Computed values

PdAl₂ (space group Fm3̄m, no. 225) was studied in PET-OMat-S (machine-learned potential), where its formation energy from the elements equals -0.6 eV per atom.
Within PBEsol, WPd8 (space group I4/mmm) is found to have a formation energy from the elements of -0.1 eV per atom.
Within HSE06, VRuNiGa (space group I-4m2) (remark: doubtful: it includes the strain energy of another functional's geometry) is found to have a formation energy from the elements of -0.5 eV per atom.
Within LDA, a free-standing 2D crystal of KSnFBr₂ (space group P2₁/m, no. 11) (1 layer) (remark: doubtful: it includes the strain energy of another functional's geometry) is found to have a formation energy from the elements of -1.8 eV per atom.
Tl₂LiMnH₆ (space group P3̄m1, no. 164) was studied in HSE06, where its formation energy from the elements equals 0.1 eV per atom.
La₂ScAg (space group P4mm, no. 99) was studied in PET-OMAD-S (machine-learned potential), where its formation energy from the elements equals -0.2 eV per atom.
SrPd₂As₄ (space group I4/mmm, no. 139) was studied in r2SCAN, where its formation energy from the elements equals -0.5 eV per atom.
Within HSE06, In₃AlAs₂Sb₂ (space group P3m1, no. 156) (remark: doubtful: it includes the strain energy of another functional's geometry) is found to have a formation energy from the elements of -0.3 eV per atom.
Within SevenNet-l3i5+D3(BJ) (machine-learned potential), a free-standing 2D crystal of SrMg₂I₆ (space group C2/m, no. 12) (1 layer) is found to have a formation energy from the elements of -1.5 eV per atom.
Within HSE06, AgInTeSe (space group I2₁2₁2₁, no. 24) is found to have a formation energy from the elements of -0.5 eV per atom.
RhNi₃Se₈ (space group P3̄m1, no. 164) was studied in PBEsol (remark: doubtful: it includes the strain energy of another functional's geometry), where its formation energy from the elements equals -0.3 eV per atom.
CaGa₂Al₂ (space group P4/nmm, no. 129) was studied in PBEsol, where its formation energy from the elements equals -0.3 eV per atom.
Fe₅MnCoNi₅ (space group Cm, no. 8) was studied in r2SCAN, where its formation energy from the elements equals -0.1 eV per atom.
Within r2SCAN+SOC, Ag3Cu (space group P4/mmm) is found to have a formation energy from the elements of 0.1 eV per atom.
Rb₂PdBr₂ClI (space group Amm2, no. 38) was studied in LAK, where its formation energy from the elements equals -1.5 eV per atom.
Pd₂PtNiS₈ (space group C2/m, no. 12) was studied in LDA (remark: doubtful: it includes the strain energy of another functional's geometry), where its formation energy from the elements equals -0.4 eV per atom.
Within rVV10, a free-standing 2D crystal of HfZrTi₂S₈ (space group C2/m, no. 12) (1 layer) is found to have a formation energy from the elements of -1.5 eV per atom.
Si₄AsN₃O₂ (space group P1, no. 1) was studied in TM (remark: doubtful: it includes the strain energy of another functional's geometry), where its formation energy from the elements equals -1.3 eV per atom.
Within MACE-MPA-0 (machine-learned potential), Ti₃Nb₃Pt₂ (space group R32, no. 155) is found to have a formation energy from the elements of -0.5 eV per atom.
K₂HfHF₅ (space group Amm2, no. 38) was studied in rSCAN (remark: doubtful: it includes the strain energy of another functional's geometry), where its formation energy from the elements equals -3.1 eV per atom.
RbAg₂AuSe₂ (space group C2/m, no. 12) was studied in AM05, where its formation energy from the elements equals -0.4 eV per atom.
Within r2SCAN, Co₄Ni₅ (space group I4/mmm, no. 139) is found to have a formation energy from the elements of 0.0 eV per atom.
Sc2In3GaN6 (space group C2/m) was studied in PET-OMAD-S (machine-learned potential), where its formation energy from the elements equals -0.6 eV per atom.
ScRu₂CP (space group Cmcm, no. 63) was studied in vdW-DF2 (remark: doubtful: it includes the strain energy of another functional's geometry), where its formation energy from the elements equals -0.5 eV per atom.
WMo₂CrN₄ (space group P3m1, no. 156) was studied in PBEsol, where its formation energy from the elements equals -0.6 eV per atom.
MgAu2AgAl2 (space group P-3m1) was studied in LDA (remark: doubtful: it includes the strain energy of another functional's geometry), where its formation energy from the elements equals -0.4 eV per atom.
Within vdW-DF-cx, Ga₂AlAsTeS₂ (space group Cm, no. 8) (remark: doubtful: it includes the strain energy of another functional's geometry) is found to have a formation energy from the elements of -0.6 eV per atom.
Sc₈Fe₂InGa₅ (space group I4/mmm, no. 139) was studied in HSE06 (remark: doubtful: it includes the strain energy of another functional's geometry), where its formation energy from the elements equals -0.4 eV per atom.
Within r2SCAN+rVV10, a free-standing 2D crystal of 1T-PdSe₂ (1 layer) (remark: doubtful: it includes the strain energy of another functional's geometry) is found to have a formation energy from the elements of -0.2 eV per atom.
Rh₃GeBi₂ (space group Cmc2₁, no. 36) was studied in PET-OMAD-S (machine-learned potential), where its formation energy from the elements equals -0.3 eV per atom.
Within r2SCAN, Li4Tl2Al2Se5S3 (space group P1) (remark: doubtful: it includes the strain energy of another functional's geometry) is found to have a formation energy from the elements of -1.1 eV per atom.
CrW₅Os₂S₈ (space group P1, no. 1) was studied in MACE-MPA-0 (machine-learned potential), where its formation energy from the elements equals -0.2 eV per atom.